Simulation summary

formula & space group & theory & CIE 1976 lightness & redness (a*) & CIELAB b* & chroma (C*$_{ab}$) \\
\hline
MgIr$_{3}$Al$_{2}$ & Cmmm, #65 & r²SCAN & 73 & 0.00 & 1 & 1 \\
AgCuO$_{2}$ & C2/m, #12 & r²SCAN & 62 & 4 & -3 & 5 \\
BaRh$_{2}$Ga$_{9}$ & P6/mmm, #191 & r²SCAN & 83 & 1 & 0.00 & 2 \\
Y$_{3}$AsSe$_{2}$ & Immm, #71 & r²SCAN & 40 & 22 & -15 & 26 \\
SrVCoAs2 & I-4m2 & r²SCAN & 67 & 0.00 & -2 & 2 \\
Ag$_{7}$Au$_{5}$ & C2/m, #12 & r²SCAN & 94 & -4 & 27 & 27 \\
NbW$_{2}$ & I4/mmm, #139 & r²SCAN & 79 & 2 & 2 & 3 \\
BaCuAl2 & Cmcm & r²SCAN & 75 & 2 & 1 & 2 \\
Pt$_{2}$CuSn & Pmmn, #59 & r²SCAN & 76 & 2 & 6 & 6 \\
Na2Sc2Sb2O & I4/mmm & r²SCAN & 60 & 8 & -8 & 11 \\
La$_{2}$Ni$_{3}$PtAs$_{4}$ & P-4m2, #115 & r²SCAN & 73 & 0.00 & 2 & 2 \\
Y$_{3}$Pt$_{4}$In$_{2}$ & C2/m, #12 & r²SCAN & 75 & 5 & 5 & 7 \\
Ca$_{5}$Ni$_{2}$As & I4/mcm, #140 & r²SCAN & 69 & 0.00 & 3 & 3 \\
Y$_{3}$Rh$_{2}$Ge$_{3}$ & Cmcm, #63 & r²SCAN & 72 & 3 & 0.00 & 3 \\
Pd$_{4}$PtBi & C2/m, #12 & r²SCAN & 84 & -1 & 4 & 4 \\
GdRh$_{2}$B$_{2}$C & I4/mmm, #139 & r²SCAN & 76 & -1 & -2 & 2 \\
HfNiCu & Cmcm, #63 & r²SCAN & 77 & 0.00 & -1 & 1 \\
Y$_{6}$NiTe$_{5}$ & C2/m, #12 & r2SCAN+rVV10 & 58 & 1 & -7 & 7 \\
SrAuAs2 & Cmcm & r²SCAN & 71 & 8 & 7 & 11 \\
Tb$_{2}$Ir$_{3}$Ge$_{5}$ & Ibam, #72 & r²SCAN & 71 & 0.00 & -1 & 1 \\
ScNbSi & I4/mmm & r²SCAN & 78 & 0.00 & 0.00 & 0.00 \\
CrCoRuSi & F-43m, #216 & r²SCAN & 77 & 0.00 & -7 & 7 \\
La$_{2}$RuRhP$_{2}$O$_{2}$ & P-4m2, #115 & r²SCAN & 69 & -3 & 5 & 6 \\
Sr2Cu2Sn & Immm & r²SCAN & 81 & -2 & 12 & 12 \\